Computed values

We ran HSE06 + Boltzmann transport with a constant relaxation time on LaNiSn2 [Cmcm] (r2SCAN-relaxed structure, a < c < b) (remark: the same calculation in r2SCAN missed its lab check on Hall coefficients for a constant mean free path) and found that its ordinary Hall effect (OHE) coefficient in a weak a-axis magnetic field at 295 K (negative for electrons) is 7.46 ×10⁻¹⁰ m³/C, its ordinary Hall coefficient for B ∥ b and ωcτ ≪ 1 at 295 K (RH < 0 for electrons) is 0.139 ×10⁻¹⁰ m³/C, its ordinary Hall coefficient R0 in the low-field limit (T = 295 K, H ∥ c, negative for electrons) is 2.05 ×10⁻¹⁰ m³/C and its ordinary Hall coefficient R0 in the weak-field limit at 295 K, averaged over directions (negative for electron-like carriers) is 3.22 ×10⁻¹⁰ m³/C. We ran LAK + Boltzmann transport with a constant relaxation time on Ca2Pd3Sb4 [I4/mmm] (relaxed using the r2SCAN functional) (remark: the same calculation in r2SCAN missed its lab check on Hall coefficients for a constant mean free path; a component's sign depends on the scattering that is assumed; may not be converged; so anisotropic that a polycrystal's value can lie far from the mean) and found that its ordinary Hall effect (OHE) coefficient in a weak a-axis magnetic field at 295 K (negative for electrons) is 1.18 ×10⁻¹⁰ m³/C, its ordinary Hall coefficient R0 in the low-field limit (T = 295 K, H ∥ c, negative for electrons) is -3.73 ×10⁻¹⁰ m³/C and its ordinary Hall coefficient R0 in the weak-field limit at 295 K, averaged over directions (negative for electron-like carriers) is -0.461 ×10⁻¹⁰ m³/C. We ran LAK + Boltzmann transport with a constant relaxation time on RhP3 [Im-3] (r2SCAN structure) (remark: the same calculation in r2SCAN missed its lab check on Hall coefficients for a constant mean free path; its Fermi surface is small, so slight doping could change this greatly; the mean Hall coefficient's sign depends on the scattering that is assumed) and found that its normal Hall coefficient at 295 K (low field, negative for n-type conduction) is 814 ×10⁻¹⁰ m³/C. When Lu2Pd2In [P4/mbm] (relaxed using the r2SCAN functional) is calculated with r2SCAN + SOC + Boltzmann transport with a constant relaxation time (remark: the same calculation in r2SCAN missed its lab check on Hall coefficients for a constant mean free path), the ordinary Hall effect (OHE) coefficient in a weak a-axis magnetic field at 295 K (negative for electrons) is -1.65 ×10⁻¹⁰ m³/C, the ordinary Hall coefficient R0 in the low-field limit (T = 295 K, H ∥ c, negative for electrons) is -8.24 ×10⁻¹⁰ m³/C and the ordinary Hall coefficient R0 in the weak-field limit at 295 K, averaged over directions (negative for electron-like carriers) is -3.85 ×10⁻¹⁰ m³/C. We ran HSE06 + Boltzmann transport with a constant mean free path on A15 Ta3Sb (relaxed using the r2SCAN functional) (remark: the same calculation in r2SCAN missed its lab check) and found that its normal Hall coefficient at 295 K (low field, negative for n-type conduction) is 6.61 ×10⁻¹⁰ m³/C. When LiPd2Sn [Fm-3m] (relaxed using the r2SCAN functional) is calculated with PBEsol + Boltzmann transport with a constant mean free path (remark: the same calculation in r2SCAN missed its lab check; the lattice has imaginary phonons at 295 K in one or more functionals), the normal Hall coefficient at 295 K (low field, negative for n-type conduction) is 0.051 ×10⁻¹⁰ m³/C. We ran r2SCAN + Boltzmann transport with a constant mean free path on Y3Rh3Ga8 [Immm] (crystal structure from r²SCAN, cell edges a, b, c in order of increasing length) (remark: this method missed its lab check; the mean Hall coefficient's sign depends on the scattering that is assumed; the bands' parts of the mean Hall coefficient nearly cancel, so unequal scattering could change even its sign) and found that its ordinary Hall effect (OHE) coefficient in a weak a-axis magnetic field at 295 K (negative for electrons) is -3.32 ×10⁻¹⁰ m³/C, its ordinary Hall coefficient for B ∥ b and ωcτ ≪ 1 at 295 K (RH < 0 for electrons) is 3.04 ×10⁻¹⁰ m³/C, its ordinary Hall coefficient R0 in the low-field limit (T = 295 K, H ∥ c, negative for electrons) is 2.52 ×10⁻¹⁰ m³/C and its ordinary Hall coefficient R0 in the weak-field limit at 295 K, averaged over directions (negative for electron-like carriers) is 0.748 ×10⁻¹⁰ m³/C. We ran r2SCAN + Boltzmann transport with electron-phonon scattering on YAg2In [Fm-3m] (remark: this method missed its lab check on Hall coefficients for a constant mean free path; may not be converged) and found that its normal Hall coefficient at 295 K (low field, negative for n-type conduction) is 0.089 ×10⁻¹⁰ m³/C and its phonon-limited μH(295 K) is 0.43 cm2/V·s.